Simulation summary

zinc-blende Ge0.5Si0.5, Cr substitutional on Si by DD-RSH-CAM (remark: may be too deep; unreliable, as a larger cell changes the relaxation energy greatly; this method missed its lab check on levels) → lattice relaxation energy for hole capture by the -1 charge state 0.17 eV
tetragonal rutile O2Sn, Mo substitutional on Sn, charge +1, spin 1/2, about D2h symmetry, nucleus: Sn with 6 O at 2.05 to 2.10 Å, 3.21 Å from the atom with the most spin, mean of 2 alike by DD-PBE0 on HSE06 geometries (remark: the isotropic part lacks core polarization) → isotropic ¹¹⁹Sn hyperfine coupling constant A_iso -893 MHz, anisotropic part (A∥ − a)/2 of the ¹¹⁹Sn hyperfine interaction -15.0 MHz
Ru(0001) surface with a (2×2) overlayer of O in hcp hollows at 0.25 ML coverage, band of the antisymmetric C-H stretch of CH3 bonded to C (mixed with the antisymmetric C-H stretch of CH2 bonded to C and Zn; the lower in wavenumber of 2 such; 3 modes per cell) at the reacting site after the step ZnEt2 → ZnEt* + Et*, cell covering 1.0 square nanometres by rev-vdW-DF2 (remark: the product may have lower forms) → d_avg of the bonds involved in the stretching mode 1.104 Å
amorphous In-Zn oxide (In:Zn = 1:2), Zn atom (bonded to 5 O; to 4 O without the defect; 3.67 Å from the defect) at an O vacancy holding one H (charge -1; as H on metal; the missing O was bonded to 4 Zn; nearest metals Zn at 1.7 Å, Zn at 1.8 Å, Zn at 2.3 Å, Zn at 3.2 Å and Zn at 3.4 Å) by r2SCAN meta-GGA (remark: such values missed their lab check; a learned potential made the glass; it may ionize in a larger cell; metals trap two of the electrons, and in HSE06 such forms are almost never as stable as charge +1; includes a lasting rearrangement of the glass) → ⁶⁷Zn C_Q -20.5 MHz, electric field gradient asymmetry parameter 0.36
the gas-phase protolysis In(CH3)2I + HI → In(CH3)I2 + CH4 by transition-state theory with Eckart tunneling on ωB97M-V//ωB97X-D3(BJ) (remark: this method missed its lab check on rates) → log10 of the high-pressure-limit rate constant (cm³ molecule⁻¹ s⁻¹) at 100 °C -18.9, log10 of the high-pressure-limit rate constant (cm³ molecule⁻¹ s⁻¹) at 200 °C -17.7, log10 of the high-pressure-limit rate constant (cm³ molecule⁻¹ s⁻¹) at 300 °C -16.9, log10 of the high-pressure-limit rate constant (cm³ molecule⁻¹ s⁻¹) at 400 °C -16.3
a-In–Ga–Zn–O with cation ratio In:Ga:Zn = 10:1:1, O atom (neighbours Zn at 1.99 Å (which has 4 O), In at 2.10 Å (6 O), In at 2.11 Å (6 O), In at 2.21 Å (4 O); 2.76 Å from the defect) at an O vacancy holding one H (charge -1; as H on metal; the missing O was bonded to 4 In; nearest metals In at 2.0 Å, In at 2.0 Å, In at 2.5 Å, In at 2.5 Å and Zn at 3.4 Å) by r2SCAN meta-GGA (remark: not checked against measurements; a learned potential made the glass; it may ionize in a larger cell; metals trap two of the electrons, and in HSE06 such forms are almost never as stable as charge +1; without the cell's charged background, about 0.2 eV higher per unit of positive charge; with the core hole its sign may differ) → initial-state oxygen 1s core-electron binding energy minus its mean value in the film without defects -0.14 eV, initial-state chemical shift of the O 1s XPS binding energy from the same atom's defect-free value -0.50 eV
alpha-cristobalite SiO2 (101) surface carrying 4.9 × 10¹⁴ single silanols/cm², band of the antisymmetric Ru-C stretch of CH bonded to two C and Ru (mixed with the skeletal bend at CH bonded to two C and Ru; one mode per cell) at the reacting site before the step O-Ru(C5H5)* + H2O + H2O → O-Ru(OH)* + CpH + H2O (earlier: RuCp2 binds at O-H and loses Cp as CpH), cell covering 1.6 square nanometres by rev-vdW-DF2 (remark: such values missed their lab check in r2SCAN+rVV10) → harmonic frequency 466 cm^-1
oxygen vacancy near the SiO2/Si(111) interface, 1.9 Å from interface 1 in a-SiO2, coordinated by 2 Si by r2SCAN meta-GGA (remark: one site in one model; shallow levels aren't counted) → stable charge state throughout the Si band gap 0.00 e
cubic Y2O3 (space group Ia-3), Ca on Y's site next to N on O's site, charge +3, C1 symmetry, local vibrational mode: the 2nd highest of 3, an asymmetric O-N-O stretch by RPBE at r²SCAN's lattice (remark: its lab check passed, but had no case like this) → harmonic vibrational frequency 857 cm^-1
the reaction Al(CH3)2ClI* → Al(CH3)2I* + Cl* on Al/Cu-terminated η2-CuAl(001) (axes b < c < a) by optB88-vdW//rev-vdW-DF2 (remark: this method puts whole depositions too far uphill) → energy change of the surface reaction, each species adsorbed on its own -0.19 eV
α-GaN, Ir substitutional on Ga, charge 0, spin 1, about Cs symmetry, nucleus: Ga with 4 N at 1.93 to 1.96 Å, 3.2 Å from the atom with the most spin by HSE06 hybrid DFT (remark: the isotropic part lacks core polarization) → A_iso(⁶⁹Ga) -12.5 MHz, b(⁶⁹Ga) (axial hf term, A∥ = a + 2b) 0.61 MHz
decomposition of AlH(CH3)2* to AlH(CH3)* + CH3* on the (110) face of IrAl terminated by both aluminum and iridium and carrying 3.9 Al adatoms per square nanometer, 1.02 nm² of surface per periodic cell by rev-vdW-DF2 (remark: this method missed its lab check on clean surfaces' barriers; the clean surface was searched harder than the layer; the saddle is mainly another motion than the bond's breaking) → ETS(covered) − ETS(clean), both relative to the gas phase 1.37 eV